LaPt3Ga2 in P6/mmm by DFT (r2SCAN) -> spectral width of the indefinite-permittivity range 0.00 eV, ⟨ε_2^inter⟩ (800–2500 nm) 29
orthorhombic LaNi2GeN in Cmcm by DFT (r2SCAN) -> Fermi-level DOS projected onto La 5d orbitals (per eV per La atom) 0.23, Fermi-level DOS projected onto La 4f orbitals (per eV per La atom) 0.091, Fermi-level DOS projected onto Ni 3d orbitals (per eV per Ni atom) 0.62, Fermi-level DOS projected onto Ge 4s orbitals (per eV per Ge atom) 0.034, Fermi-level DOS projected onto Ge 4p orbitals (per eV per Ge atom) 0.32, Fermi-level DOS projected onto N 2p orbitals (per eV per N atom) 0.41